## LaPt (Cmcm), (011) top surface, current along [100], single crystal with fully diffuse surfaces
r²SCAN + a Boltzmann size-effect model results
remark: not checked against measurements; its bulk resistivity comes from a calculation that missed its lab check
line resistivity at 295 K (5 nm CD, aspect ratio 1): 38.2 uOhm cm
line resistivity at 295 K (10 nm CD, aspect ratio 1): 28.4 uOhm cm
line resistivity at 295 K (20 nm CD, aspect ratio 1): 23.6 uOhm cm

## CaNi2Si (No. 194), single-crystalline, specularity parameter p = 0, average over crystal orientations
PBEsol + a Boltzmann size-effect model results
remark: not checked against measurements; its bulk resistivity comes from a calculation that missed its lab check
line resistivity at 295 K (5 nm CD, aspect ratio 1): 53.6 uOhm cm
line resistivity at 295 K (10 nm CD, aspect ratio 1): 35.0 uOhm cm
line resistivity at 295 K (20 nm CD, aspect ratio 1): 25.7 uOhm cm
line resistivity at 295 K (50 nm CD, aspect ratio 1): 20.4 uOhm cm

## L12 YIn3, single-crystalline, specularity parameter p = 0, average over crystal orientations
RPBE + a Boltzmann size-effect model results
remark: not checked against measurements; its bulk resistivity comes from a calculation that missed its lab check
line resistivity at 295 K (5 nm CD, aspect ratio 1): 38.5 uOhm cm
line resistivity at 295 K (10 nm CD, aspect ratio 1): 26.7 uOhm cm
line resistivity at 295 K (20 nm CD, aspect ratio 1): 20.7 uOhm cm
line resistivity at 295 K (50 nm CD, aspect ratio 1): 17.3 uOhm cm

## CuBe2 (No. 227), single-crystalline, specularity parameter p = 0, average over crystal orientations
PBEsol + a Boltzmann size-effect model results
remark: not checked against measurements; its bulk resistivity comes from a calculation that missed its lab check
line resistivity at 295 K (5 nm CD, aspect ratio 1): 30.4 uOhm cm
line resistivity at 295 K (10 nm CD, aspect ratio 1): 17.9 uOhm cm
line resistivity at 295 K (20 nm CD, aspect ratio 1): 11.4 uOhm cm
line resistivity at 295 K (50 nm CD, aspect ratio 1): 7.48 uOhm cm

## Os2Al3 (No. 139), single-crystalline, specularity parameter p = 0, average over crystal orientations
r²SCAN with spin–orbit coupling + a Boltzmann size-effect model results
remark: not checked against measurements; its bulk resistivity comes from a calculation that missed its lab check
line resistivity at 295 K (5 nm CD, aspect ratio 1): 84.4 uOhm cm
line resistivity at 295 K (10 nm CD, aspect ratio 1): 57.2 uOhm cm
line resistivity at 295 K (20 nm CD, aspect ratio 1): 43.7 uOhm cm
line resistivity at 295 K (50 nm CD, aspect ratio 1): 36.1 uOhm cm

## SrAg2Ge2 (No. 139), single-crystalline, specularity parameter p = 0, average over crystal orientations
r²SCAN with spin–orbit coupling + a Boltzmann size-effect model results
remark: not checked against measurements; its bulk resistivity comes from a calculation that missed its lab check
line resistivity at 295 K (5 nm CD, aspect ratio 1): 46.1 uOhm cm
line resistivity at 295 K (10 nm CD, aspect ratio 1): 29.6 uOhm cm
line resistivity at 295 K (20 nm CD, aspect ratio 1): 21.3 uOhm cm
line resistivity at 295 K (50 nm CD, aspect ratio 1): 16.3 uOhm cm

## Pd2Be (No. 139), monocrystalline with (111) top facet, current flow in the plane of that facet and normal to [1-10], zero surface specularity
r²SCAN + a Boltzmann size-effect model results
remark: not checked against measurements; its bulk resistivity comes from a calculation that missed its lab check
line resistivity at 295 K (5 nm CD, aspect ratio 1): 26.8 uOhm cm
line resistivity at 295 K (10 nm CD, aspect ratio 1): 15.6 uOhm cm
line resistivity at 295 K (20 nm CD, aspect ratio 1): 10.0 uOhm cm

## D0a MoNi3, (011)-oriented top face, current direction [100], single-crystalline, specularity p = 0, a axis shorter than b
r²SCAN + a Boltzmann size-effect model results
remark: not checked against measurements; its bulk resistivity comes from a calculation that missed its lab check
line resistivity at 295 K (5 nm CD, aspect ratio 1): 100 uOhm cm
line resistivity at 295 K (10 nm CD, aspect ratio 1): 70.9 uOhm cm
line resistivity at 295 K (20 nm CD, aspect ratio 1): 56.7 uOhm cm

## NiAs-type IrSn, single-crystalline, specularity parameter p = 0, average over crystal orientations
RPBE + a Boltzmann size-effect model results
remark: not checked against measurements; its bulk resistivity comes from a calculation that missed its lab check
line resistivity at 295 K (5 nm CD, aspect ratio 1): 35.2 uOhm cm
line resistivity at 295 K (10 nm CD, aspect ratio 1): 23.2 uOhm cm
line resistivity at 295 K (20 nm CD, aspect ratio 1): 17.1 uOhm cm
line resistivity at 295 K (50 nm CD, aspect ratio 1): 13.5 uOhm cm

## TiNi2Cu (No. 59), top-surface normal (011), J in the surface plane, J ⊥ [100], single crystal, p = 0, b > a setting
r²SCAN + a Boltzmann size-effect model results
remark: not checked against measurements; its bulk resistivity comes from a calculation that missed its lab check
line resistivity at 295 K (5 nm CD, aspect ratio 1): 55.1 uOhm cm
line resistivity at 295 K (10 nm CD, aspect ratio 1): 36.8 uOhm cm
line resistivity at 295 K (20 nm CD, aspect ratio 1): 27.5 uOhm cm

## Au2TiAl (Fm-3m), (111) top surface, current in that plane and perpendicular to [10-1], single crystal with fully diffuse surfaces
RPBE + a Boltzmann size-effect model results
remark: not checked against measurements; its bulk resistivity comes from a calculation that missed its lab check; the lattice has imaginary phonons at 295 K in one or more functionals
line resistivity at 295 K (5 nm CD, aspect ratio 1): 76.4 uOhm cm
line resistivity at 295 K (10 nm CD, aspect ratio 1): 63.3 uOhm cm
line resistivity at 295 K (20 nm CD, aspect ratio 1): 57.1 uOhm cm

## B20 rhodium monosilicide (No. 198), monocrystalline with (111) top facet, current flow in the plane of that facet and normal to [10-1], zero surface specularity
r²SCAN + a Boltzmann size-effect model results
remark: not checked against measurements; its bulk resistivity comes from a calculation that missed its lab check; leaves out conduction by topological surface states
line resistivity at 295 K (5 nm CD, aspect ratio 1): 225 uOhm cm
line resistivity at 295 K (10 nm CD, aspect ratio 1): 146 uOhm cm
line resistivity at 295 K (20 nm CD, aspect ratio 1): 105 uOhm cm

## ruthenium metal, monocrystalline with (0001) top facet, current flow in the plane of that facet and normal to [11-20], zero surface specularity
r²SCAN + a Boltzmann size-effect model results
remark: not checked against measurements
line resistivity at 295 K (5 nm CD, aspect ratio 1): 17.2 uOhm cm
line resistivity at 295 K (10 nm CD, aspect ratio 1): 12.0 uOhm cm
line resistivity at 295 K (20 nm CD, aspect ratio 1): 9.38 uOhm cm

## Li2AuGa (No. 216), monocrystalline with (001) top facet, current flow in the plane of that facet and normal to [110], zero surface specularity
r²SCAN + a Boltzmann size-effect model results
remark: not checked against measurements; its bulk resistivity comes from a calculation that missed its lab check
line resistivity at 295 K (5 nm CD, aspect ratio 1): 26.3 uOhm cm
line resistivity at 295 K (10 nm CD, aspect ratio 1): 17.1 uOhm cm
line resistivity at 295 K (20 nm CD, aspect ratio 1): 12.6 uOhm cm

## L12 ScPd3 (No. 221), (110) single crystal, transport along [001], fully diffuse surface scattering (p = 0)
r²SCAN + a Boltzmann size-effect model results
remark: not checked against measurements; its bulk resistivity comes from a calculation that missed its lab check
line resistivity at 295 K (5 nm CD, aspect ratio 1): 26.9 uOhm cm
line resistivity at 295 K (10 nm CD, aspect ratio 1): 18.8 uOhm cm
line resistivity at 295 K (20 nm CD, aspect ratio 1): 14.8 uOhm cm

## LaOs2Si2 (No. 139), single-crystalline, specularity parameter p = 0, average over crystal orientations
RPBE + a Boltzmann size-effect model results
remark: not checked against measurements; its bulk resistivity comes from a calculation that missed its lab check
line resistivity at 295 K (5 nm CD, aspect ratio 1): 56.2 uOhm cm
line resistivity at 295 K (10 nm CD, aspect ratio 1): 38.6 uOhm cm
line resistivity at 295 K (20 nm CD, aspect ratio 1): 29.8 uOhm cm
line resistivity at 295 K (50 nm CD, aspect ratio 1): 24.9 uOhm cm

## hexagonal magnesium diboride, monocrystalline with (10-10) top facet, current flow in the plane of that facet and normal to [-12-10], zero surface specularity
r²SCAN + a Boltzmann size-effect model results
remark: not checked against measurements; its bulk resistivity comes from a calculation that missed its lab check
line resistivity at 295 K (5 nm CD, aspect ratio 1): 29.1 uOhm cm
line resistivity at 295 K (10 nm CD, aspect ratio 1): 17.7 uOhm cm
line resistivity at 295 K (20 nm CD, aspect ratio 1): 11.7 uOhm cm

## LuRh3B2 (No. 191), monocrystalline with (0001) top facet, current flow in the plane of that facet and normal to [11-20], zero surface specularity
r²SCAN + a Boltzmann size-effect model results
remark: not checked against measurements; its bulk resistivity comes from a calculation that missed its lab check
line resistivity at 295 K (5 nm CD, aspect ratio 1): 173 uOhm cm
line resistivity at 295 K (10 nm CD, aspect ratio 1): 131 uOhm cm
line resistivity at 295 K (20 nm CD, aspect ratio 1): 109 uOhm cm

## Ca2MgPd2 (No. 71), monocrystalline with (110) top facet, current flow in the plane of that facet and normal to [1-11], zero surface specularity
r²SCAN + a Boltzmann size-effect model results
remark: not checked against measurements; its bulk resistivity comes from a calculation that missed its lab check
line resistivity at 295 K (5 nm CD, aspect ratio 1): 42.5 uOhm cm
line resistivity at 295 K (10 nm CD, aspect ratio 1): 24.9 uOhm cm
line resistivity at 295 K (20 nm CD, aspect ratio 1): 16.0 uOhm cm

## L10 PdCd, (111) single crystal, transport along [1-10], fully diffuse surface scattering (p = 0)
r²SCAN + a Boltzmann size-effect model results
remark: not checked against measurements; its bulk resistivity comes from a calculation that missed its lab check
line resistivity at 295 K (5 nm CD, aspect ratio 1): 37.0 uOhm cm
line resistivity at 295 K (10 nm CD, aspect ratio 1): 20.7 uOhm cm
line resistivity at 295 K (20 nm CD, aspect ratio 1): 12.4 uOhm cm

## Rh2Si (No. 62), monocrystalline with (111) top facet, current flow in the plane of that facet and normal to [1-10], zero surface specularity
r²SCAN + a Boltzmann size-effect model results
remark: not checked against measurements; its bulk resistivity comes from a calculation that missed its lab check
line resistivity at 295 K (5 nm CD, aspect ratio 1): 67.4 uOhm cm
line resistivity at 295 K (10 nm CD, aspect ratio 1): 56.0 uOhm cm
line resistivity at 295 K (20 nm CD, aspect ratio 1): 50.5 uOhm cm

## ordered Mg0.5Zn0.5Ag (No. 225), single-crystalline, specularity parameter p = 0, average over crystal orientations
r²SCAN with spin–orbit coupling + a Boltzmann size-effect model results
remark: not checked against measurements; its bulk resistivity comes from a calculation that missed its lab check
line resistivity at 295 K (5 nm CD, aspect ratio 1): 22.0 uOhm cm
line resistivity at 295 K (10 nm CD, aspect ratio 1): 13.4 uOhm cm
line resistivity at 295 K (20 nm CD, aspect ratio 1): 9.01 uOhm cm
line resistivity at 295 K (50 nm CD, aspect ratio 1): 6.38 uOhm cm

## ZrAu3 (No. 59), (101)-oriented top face, current direction [010], single-crystalline, specularity p = 0, a axis shorter than b
r²SCAN + a Boltzmann size-effect model results
remark: not checked against measurements; its bulk resistivity comes from a calculation that missed its lab check
line resistivity at 295 K (5 nm CD, aspect ratio 1): 36.8 uOhm cm
line resistivity at 295 K (10 nm CD, aspect ratio 1): 28.3 uOhm cm
line resistivity at 295 K (20 nm CD, aspect ratio 1): 24.0 uOhm cm

## auricupride (Cu3Au), (111) single crystal, transport along [10-1], fully diffuse surface scattering (p = 0)
r²SCAN + a Boltzmann size-effect model results
remark: not checked against measurements; its bulk resistivity comes from a calculation that missed its lab check
line resistivity at 295 K (5 nm CD, aspect ratio 1): 21.9 uOhm cm
line resistivity at 295 K (10 nm CD, aspect ratio 1): 12.5 uOhm cm
line resistivity at 295 K (20 nm CD, aspect ratio 1): 7.72 uOhm cm